Calculated properties

La2FeGaC (space group P4/mmm), constrained to the Sc2FeGaC lattice / r2SCAN / average DOS within approximately ±0.2 eV of the Fermi level: 0.630 states/eV per atom / spin polarization P close to the Fermi level: 6.77 % / largest on-site spin moment: 0.867 μB
Ta3TiW2Pt2 (space group I4mm) / HSE06 / average DOS within approximately ±0.2 eV of the Fermi level: 0.584 states/eV per atom
Lu2SnO (space group P4/nmm) / HSE06 / average DOS within approximately ±0.2 eV of the Fermi level: 0.094 states/eV per atom
Mo4AlRuN2 (space group P-6m2), -1.5% strain applied along the [11-20] axis / SCAN / average DOS within approximately ±0.2 eV of the Fermi level: 0.588 states/eV per atom